HSE06 on r²SCAN geometries gives an In atom (bonded to 5 O; 3.80 Å from the defect) at an O vacancy (charge +2; the missing O was bonded to 1 In, 1 Ga and 2 Zn; nearest metals Zn at 2.1 Å, In at 2.5 Å, Ga at 2.6 Å, Zn at 2.7 Å and Zn at 3.5 Å) in amorphous In-Ga-Zn oxide (In:Ga:Zn = 4:2:3) (remark: such values missed their lab check, which had only other elements; a learned potential made the glass; includes a lasting rearrangement of the glass) a quadrupole coupling C_Q of ¹¹⁵In of -306 MHz.
harmonic transition-state theory on r²SCAN+rVV10//rev-vdW-DF2 predicts that the reaction IrCl3* + SiCl3* → IrCl2* + SiCl4* on Si-terminated IrSi(011) (axes b < a < c) (remark: the same calculation in rev-vdW-DF2 missed its lab check on barriers; a bond is so stretched that an adsorbate may be little more than its pieces; the barrier may be far too high, as the path may not begin at the reactant's lowest pose; the path may not begin at the reactant's pose; further bonds break past the saddle) has a log10 of the forward rate constant in s⁻¹ (200 °C, per site at unit coverages) of -6.3, a log10 of the forward rate constant in s⁻¹ (300 °C, per site at unit coverages) of -3.1 and a log10 of the forward rate constant in s⁻¹ (400 °C, per site at unit coverages) of -0.8.
r²SCAN + SOC predicts that tantalum dihydride (TaH2) (Fm-3m) (DFT-r2SCAN optimised crystal structure) has a ballistic conductance per area (across the (001) plane) of 1.02 ×10¹⁵ S/m², a ballistic conductance per area (across the (110) plane) of 0.985 ×10¹⁵ S/m² and a ballistic conductance per area (across the (111) plane) of 0.994 ×10¹⁵ S/m².
HSE06 hybrid DFT gives the O vacancy paired with N incorporated on the O sublattice in sapphire (aluminium oxide) (charge 0, spin 1/2, about C1 symmetry, nucleus: Al with 5 O at 1.87 to 2.04 Å and 1 N at 1.88 Å, 5.76 Å from the atom with the most spin) a quadrupole coupling eQVzz/h of ²⁷Al of -7.21 MHz, a field-gradient asymmetry η of 0.48, a net spin on the atom (in its Voronoi cell) of 0.009 electrons, a net s spin on the atom (in its PAW sphere) of 0.003 electrons, a net p spin on the atom (in its PAW sphere) of 0.003 electrons and a net d spin on the atom (in its PAW sphere) of 0.001 electrons.
HSE06 hybrid DFT predicts that amorphous indium gallium zinc oxide (In:Ga:Zn = 2:1:3 in atomic ratio) with interstitial hydrogen (N = 4 sites, environment 1 In + 1 Zn, mean) (remark: a learned potential made the glass; probably too shallow; leaves out levels buried in the valence band) has a filled Kohn-Sham level of H relative to the conduction band minimum (charge -1) of -1.81 eV.
B3LYP-D4/C-PCM with no outer waters gives [TeO(OH)2(H2O)] (solvent: water) (seesaw, S = 0) a bond length from Te to oxo of 1.839 Å, a shortest bond length from Te to hydroxide of 1.991 Å, a longest bond length from Te to hydroxide of 2.003 Å and a bond length from Te to water of 2.674 Å.
transition-state theory on HSE06-D3(BJ)//r²SCAN+rVV10 gives the reaction O-H* + AlMe3 → O-AlMe2* + CH4 (AlMe3 = trimethylaluminium) at a full inhibitor layer of bis(dimethylamino)dimethylsilane (bound by SiMe2(NMe2)2 + H* → SiC4H12N* + C2H7N; 2.1 per nm²) on OH-terminated amorphous SiO2 (4.1 OH nm⁻²) (lateral cell area 1.45 nm², under 10 Pa of gas) (remark: not checked against measurements; one patch of a glass that a learned potential made; the slab has a lower form; with estimated vibrations) a Arrhenius activation energy of the reaction from the adsorbed state (250 °C) of 1.29 eV, a log10 of the rate constant of the reaction from the adsorbed state in s⁻¹ (250 °C) of 0.6, a log10 of the reverse rate constant in s⁻¹ (250 °C) of -4.6 and a log10 of the reaction probability per collision (250 °C) of -6.8.
LAK on r²SCAN geometries predicts that an O atom (neighbours Zn at 2.02 Å (which has 4 O), Zn at 2.02 Å (4 O), Zn at 2.06 Å (4 O), In at 2.14 Å (4 O); 2.36 Å from the defect) at an O vacancy (charge +1; the missing O was bonded to 2 In and 2 Zn; nearest metals Zn at 1.9 Å, In at 2.0 Å, In at 2.1 Å, Zn at 2.3 Å and Zn at 3.1 Å) in amorphous indium zinc oxide with an atomic In:Zn ratio of 1:1 (remark: a learned potential made the glass; it may ionize in a larger cell; this form is never the stable one in HSE06) has a net s spin on the atom (in its PAW sphere) of 0.006 electrons and a net p spin on the atom (in its PAW sphere) of 0.047 electrons.